[RPBE] Pt5S4 in P21/c (remark: +2.37 eV on another face): adsorption energy of O less that of CO by RPBE = 2.59 eV